Calculated properties

1. wurtzite GaN in #186, iron at an interstitial site, charge +2, spin 2, about Cs symmetry, nucleus: Ga with 4 N at 1.89 to 2.06 Å and 1 Fe at 2.52 Å, 2.52 Å from the atom with the most spin, mean of 2 alike: r2SCAN on HSE06 geometries (remark: the sign means little, as η is near 1) quadrupole coupling eQVzz/h of ⁶⁹Ga 33.7 MHz
2. beta-Ga2O3 in C2/m, vacancy of Ga next to interstitial H, charge -1, spin 1/2, on the Ga site with 4 O at a mean 1.84 Å, about Cs symmetry, nucleus: Ga with 4 O at 1.83 to 1.87 Å, 3.24 Å from the atom with the most spin, mean of 2 alike: HSE quadrupole coupling eQVzz/h of ⁶⁹Ga 15.2 MHz, field-gradient asymmetry η 0.59, net spin on the atom (in its Voronoi cell) -0.001 electrons
3. ZnGaInO4 in #10, gallium self-interstitial, Ga and Zn ordered in rows, charge +2, spin 1/2, about Cs symmetry, nucleus: Ga with 5 O at 1.86 to 2.03 Å, 4.85 Å from the atom with the most spin: r2SCAN on HSE06 geometries (remark: this charge is never the stable one) quadrupole coupling eQVzz/h of ⁶⁹Ga -19.4 MHz, net spin on the atom (in its Voronoi cell) 0.005 electrons
4. quartz (SiO2) in #154, gallium dopant on a silicon site, charge 0, spin 1/2, about C1 symmetry, nucleus: Ga with 4 O at 1.76 to 2.00 Å, part of the defect, 2.0 Å from the atom with the most spin: PBEsol on HSE06 geometries (remark: HSE06, which gave the structure, may spread the hole too far) quadrupole coupling eQVzz/h of ⁶⁹Ga 54.8 MHz, net spin on the atom (in its Voronoi cell) -0.008 electrons